Simulation summary

trigonal cesium promethium manganese bromide (CsPmMnBr6) in P312 by r2SCAN+U+rVV10 => effective mass of conduction electrons within the a–b plane 0.99 mₑ, effective electron mass in the c direction 3.5 mₑ
PrMoO4Br in P-1 by DFT-r2SCAN => electron effective mass me* at 20° from the (001) normal 1.1 mₑ, conduction-band effective mass 10° off the ac-plane normal 1.6 mₑ, electron effective mass along a direction 11° from [100] 1.8 mₑ
orthorhombic lanthanum hafnium oxide (La2HfO5) in Pnma by DFT-r2SCAN => effective electron mass in the c direction 0.57 mₑ, electron effective mass me* along the b direction 0.64 mₑ, me* along a 0.67 mₑ
triclinic C2H6N8O3 in P-1 by r2SCAN+rVV10 => electron mass 16° off the c-axis 3.5 mₑ, electron effective mass along a direction 17° from [100] 7.3 mₑ, conduction-band effective mass 5° off the ac-plane normal 24 mₑ
triclinic Fr6NiSi2O8 in P-1 by r2SCAN+U => electron effective mass at 5° from [1−1−1] 1.1 mₑ, electron effective mass at 11° from [1−11] 1.2 mₑ, electron effective mass at 14° from [110] 1.3 mₑ
monoclinic barium bismuth oxide (Ba7Bi4O) in C2/m by r2SCAN+rVV10 => electron effective mass along a direction 5° from [100] 0.59 mₑ, electron effective mass me* at 5° from the (001) normal 2.2 mₑ, electron effective mass me* along the b direction 2.2 mₑ
rhombohedral scandium oxide (Sc2O3) in R-3c by DFT-r2SCAN => effective mass of conduction electrons within the a–b plane 1.6 mₑ, effective electron mass in the c direction 4.4 mₑ
ErTaO4 in P2/c by DFT-r2SCAN => electron mass 36° off the c-axis 1.3 mₑ, electron eff. mass (36° off the (100) normal) 2.6 mₑ, electron effective mass me* along the b direction 2.9 mₑ
monoclinic barium uranium iodide (BaUI6) in Cc by r2SCAN+rVV10 => electron effective mass me* along the b direction 5.4 mₑ, electron effective mass along a direction 2° from [100] 9.4 mₑ, electron effective mass me* at 2° from the (001) normal 32 mₑ
orthorhombic BiAsS3 in Pnma by r2SCAN+rVV10 => electron effective mass me* along the b direction 0.14 mₑ, me* along a 0.41 mₑ, effective electron mass in the c direction 2.7 mₑ
tetragonal calcium lead zinc fluoride (CaPbZn2F8) in I-4 by DFT-r2SCAN => effective mass of conduction electrons within the a–b plane 1.2 mₑ, effective electron mass in the c direction 6.2 mₑ
K3Mo(PO4)2 in P-3m1 by r2SCAN+U => effective mass of conduction electrons within the a–b plane 1.8 mₑ
hexagonal cadmium sulfide (CdS) in P6_3mc by r2SCAN+rVV10 => effective mass of conduction electrons within the a–b plane 0.16 mₑ, effective electron mass in the c direction 0.16 mₑ [measured: CdS (wurtzite, P63mc): electron mass = 0.205 m_e (in the basal plane), electron mass = 0.205 m_e (along c)]
BaZnOTe in P63mc by r2SCAN+rVV10 => effective mass of conduction electrons within the a–b plane 0.17 mₑ, effective electron mass in the c direction 0.56 mₑ
tetragonal Rb4Ru2OCl10 in I4/mmm by r2SCAN+rVV10 => effective mass of conduction electrons within the a–b plane 37 mₑ, effective electron mass in the c direction 20 mₑ
orthorhombic Cu10Mn2Fe3Sn5S20 in I222 by DFT-r2SCAN => me* along a 1.3 mₑ, effective electron mass in the c direction 3.6 mₑ, electron effective mass me* along the b direction 14 mₑ